Simulation summary

Compound  Space group  System  Theory  Remark  Result
amorphous InGaZnO4 of low density (5.53 g/cm³)  -  Ga atom (bonded to 4 O; 3.83 Å from the defect) at an O vacancy (charge +2; the missing O was bonded to 1 Ga and 2 Zn; nearest metals Zn at 2.2 Å, Ga at 2.3 Å, Zn at 2.5 Å, Zn at 3.1 Å and Ga at 3.7 Å)  HSE06 on r2SCAN geometries  such values missed their lab check; a learned potential made the glass  nuclear quadrupole coupling constant C_Q of ⁷¹Ga 11.5 MHz
hydroxylated monoclinic HfO2(-111), with 2.3 terminal OH and 2.3 bridging OH per nm²  -  band of the O-H stretch of hydrogen-bonded OH bonded to two Hf (2 modes per cell) at the reacting site before the step OH* + EtSH → SEt* + H2O, 1.3 nm² cell  r2SCAN+rVV10  such values missed their lab check in r2SCAN+rVV10; rough for a hydrogen-bonded group  Morse-corrected vibrational frequency 2811 cm⁻¹
H in place of one Si atom 0.5 Å below the Si-terminated tetragonal WSi2(112) surface  -  H sits at the side of the vacancy, whose formation is included  rev-vdW-DF2  a whole plane shifted sideways, so it may depend on the slab's size  H z-coordinate relative to the top atoms of the clean slab (positive towards vacuum) 0.12 Å; off-site displacement of H 1.62 Å; H–Si NN distance 1.75 Å; H–W NN distance 1.88 Å; q$_{Bader}$(H) -0.46 e; maximum displacement of the host atoms 0.33 Å
zincblende AlN with 16.7% Y cation substitution  -  zero external stress, random alloy modelled by one Al$_{40}$Y$_8$N$_{48}$ SQS  r²SCAN  not checked against measurements  unit-cell edge length a 4.515 Å
polar orthorhombic (Pca21) ZrO$_2$ with Ga on 6.25% of the cation sites and Nb on 6.25% of the cation sites  -  unstressed, one Zr$_{28}$Ga$_2$Nb$_2$O$_{64}$ special quasi-random structure, single-domain, long axis labelled 1, positive 3 along the polarization relative to the fluorite parent phase  r2SCAN+rVV10  not checked against measurements  33 component of the piezoelectric stress tensor e -1.87 C m⁻²; 31 component of the piezoelectric stress tensor e -2.50 C m⁻²; 32 component of the piezoelectric stress tensor e -2.28 C m⁻²; 15 component of the piezoelectric stress tensor e -0.36 C m⁻²; 24 component of the piezoelectric stress tensor e 0.89 C m⁻²
gas-phase ligand-exchange intermediate (reactants NbCl$_5$ + AlI$_3$, products NbCl$_4$I + AlClI$_2$)  -  2S+1 = 1, both reactant-side and product-side bonds present  r2SCAN-D4//ωB97X-D3(BJ)  not checked against measurements  H − H(separated reactants) at 298 K -73.4 kJ/mol
amorphous indium gallium zinc oxide with an atomic ratio of In:Ga:Zn = 4:2:3  -  O atom (bonded to 3 In and 1 Zn at 2.06 to 2.18 Å), defect-free, melt-quenched sample 6  r²SCAN  such values missed their lab check; a learned potential made the glass  NQCC C_Q for ¹⁷O -3.07 MHz; η (EFG) 0.89
interstitial In solute atom in amorphous Si:H with c_H = 10 at.%  -  midgap Fermi level  r²SCAN  not checked against measurements; a learned potential made the glass; the cell was lower at charge 0, which isn't counted  energetically favoured charge state 1 e
reaction Rh(EtCp)(chd)* → Rh(chd)* + (EtCp)* on Rh(111)  -  chd: 1,3-cyclohexadiene  harmonic transition-state theory on RPBE//rev-vdW-DF2  the path may rise further; only an estimate, as no saddle converged  log10 of the reverse reaction rate per site in s⁻¹ at unit coverages and 300 °C -6.9; log10 of the reactive sticking coefficient at 300 °C -15.2
clean Mo(110)  -  bis(acetylacetonato)dioxomolybdenum adsorbed on a full inhibitor layer of butanethiol (bound by BuSH → C4H9S* + ½ H2; 5.9 per nm²), 1.54 nm² supercell  optB88-vdW//r2SCAN+rVV10  not checked against measurements  E$_{ads}$ of the molecule (negative = bound) -0.94 eV
Σ3 (110)/(114)[1$\bar{1}$0] ATGB in CsCl-type RuAl  -  -  PBEsol  not checked against measurements  work of separation into two free surfaces 3.91 J/m2
amorphous SiO2 with 4.1 OH per nm²  -  reaction Ru(C6H6)(chd) → Ru(C6H6)* + chd (Ru(C6H6)(chd) = (benzene)(1,3-cyclohexadiene)ruthenium) at a full inhibitor layer of acetic acid (bound by AcOH + OH* → C2H3O2* + H2O; 3.4 per nm²), 1.45 nm² cell, gas at 10 Pa  transition-state theory on optB88-vdW//r2SCAN+rVV10  not checked against measurements; from a constrained structure, not a true saddle; one patch of a glass that a learned potential made; the constraint may raise the top; the products lie above the transition state; the slab has a lower form; with estimated vibrations  Arrhenius E$_a$ of the reaction from the adsorbed state at 250 °C 2.78 eV; log10 of the forward rate constant from the adsorbed state (s⁻¹) at 250 °C -14.0; log10 γ (γ = reaction probability per collision) at 250 °C -23.8
gaseous BH2Me  -  name: methylborane  ωB97M-V//ωB97X-D3(BJ)  -  H 1s weight in the hole orbital created by vertical ionization 57 %; B 2p weight in the hole orbital created by vertical ionization 26 %; C 2p weight in the hole orbital created by vertical ionization 12 %; portion of the vertically ionised orbital falling outside the shells occupied in the free atoms 4 %; root-mean-square (RMS) radius of the orbital from which the electron is removed in vertical ionization 1.6 Å
Ni$_2$Al$_3$  #164  interstitial cobalt atom  RPBE  not checked against measurements; it's magnetic in only some functionals  ΔE$_f$ relative to the most stable Co site (Ni-rich limit set by E$_f$ = 0 for a native defect) 0.00 eV; ΔE$_f$ relative to the most stable Co site (Al-rich limit set by E$_f$ = 0 for a native defect) 0.77 eV; formation energy relative to the most stable Co site, at the midpoint of the chemical potential range 0.33 eV
gas-phase reaction AlBr3 + NH3 → AlBr2(NH2) + HBr  -  -  ωB97M(2)//PBE0-D3(BJ)  not checked against measurements  enthalpy of reaction at 298 K 52.1 kJ/mol
CH$_2$NH* → CHNH* + H* on Ir(111)  -  -  RPBE//rev-vdW-DF2  the saddle has no imaginary mode on a rigid slab  activation energy from the adsorbed reactant 0.71 eV; E$_{TS}$ relative to the gas-phase reactant -0.29 eV
Pt$_2$Al$_3$  #164  hop of a host Pt atom into an adjacent Pt vacancy, 4.21 Å hop along (1, 1, 0) in fractional coordinates  RPBE  not checked against measurements; the jump passes through an intermediate minimum  migration energy E$_m$ 2.63 eV
amorphous Si3N4 with 4.3 NH2 and 4.3 NH per nm²  -  reaction [C5H7O2]* + Ru(chd)(CO)3 → [C5H7O2]Ru(chd)(CO)2* + CO (Ru(chd)(CO)3 = tricarbonyl(1,3-cyclohexadiene)ruthenium) at a full inhibitor layer of acetylacetone (enol) (bound by Hacac + NH2* → C5H7O2* + NH3; 3.4 per nm²), less one molecule per cell,, 1.16 nm² cell, gas at 10 Pa  transition-state theory on ωB97M-V//r2SCAN+rVV10  not checked against measurements; a lower path may exist; from a constrained structure, not a true saddle; its edge-sharing tetrahedra may be unusually reactive; one patch of a glass that a learned potential made; the separated products may be too high; the slab has a lower form; with estimated vibrations  log10 of the net rate per site in s⁻¹ at 150 °C, ignoring competing reactions -14.0; log10 of the net rate per site in s⁻¹ at 250 °C, ignoring competing reactions -11.5; log10 of the net rate per site in s⁻¹ at 350 °C, ignoring competing reactions -9.7
rutile GeO$_2$  -  yttrium substitutional on germanium, q = -1, without phonon-carrier scattering, orientational average  PBEsol (partly with r2SCAN force constants) + T-matrix and Boltzmann transport  the same calculation in r2SCAN missed its lab check on dopants that give free carriers; the defect's scattering is probably a little low; rough, as an atom is too loosely held to be harmonic  number density of defects degrading the 300 K lattice thermal conductivity by 10% 3.3e+19 per cm³; number density of defects degrading the 300 K lattice thermal conductivity by 50% 4.9e+20 per cm³
Be  #194  brittle cleavage parallel to the (01$\bar{1}$2) crystallographic plane, split where the atomic layer spacing is 0.44 Å  RPBE on rescaled r2SCAN geometries  not checked against measurements  ideal work of separation to form two surfaces relaxed with (1×1) periodicity 4.17 J/m2; rigid decohesion energy (sum over both surfaces, no relaxation) 4.39 J/m2; ideal cleavage strength (rigid separation, estimated at the opening where the r2SCAN stress peaks) 36.5 GPa
amorphous indium gallium zinc oxide with an atomic ratio of In:Ga:Zn = 3:1:1  -  In atom (bonded to 5 O and 1 H; to 6 O without the defect; 2.37 Å from the defect) at an O vacancy holding one H (charge -1; as H on metal; the missing O was bonded to 3 In and 1 Ga; nearest metals Ga at 1.4 Å, In at 2.0 Å, In at 2.5 Å, In at 3.6 Å and Ga at 3.9 Å)  r²SCAN  such values missed their lab check, which had only other elements; a learned potential made the glass; metals trap two of the electrons, and in HSE06 such forms are almost never as stable as charge +1  ¹¹⁵In nuclear quadrupole coupling constant (C_Q) -227 MHz; η (EFG) 0.64
the gas-phase dissociation Ru(CNMe) → Ru + CNMe  -  CNMe: methyl isocyanide  CCSD(T)//ωB97X-D3(BJ)  not checked against measurements; some of this molecule's thresholds have a large triples correction; an atom's spin-orbit lowering may be too small  BDE at 0 K 1.76 eV
PdSn3  Cmce  r2SCAN structure, axes b < c < a  LAK  -  ⟨v$_F$⟩ 7.52 ×10⁵ m/s
the gas-phase dissociation CoCl2(OH) → CoCl(OH) + Cl  -  -  B2GP-PLYP-D3(BJ)//ωB97X-D3(BJ)  not checked against measurements  BDE at 0 K 1.82 eV